We ran r²SCAN on Cd1 Li1 Na1 O2 (space group I212121, orthorhombic) and found that its calculated bandgap is 1.59 eV. We ran r²SCAN on cadmium hydroxybromide (space group Pnma, orthorhombic) and found that its magnetic moment is 0.00 Bohr magnetons per atom. When Ba2 Br2 O1 (space group P-3m1, trigonal) is calculated with optB86b-vdW, the magnetic moment is 0.00 Bohr magnetons per atom. We ran r²SCAN on KSnCl3 (space group R3c) and found that its enthalpy of formation is -1.60 eV atom⁻¹.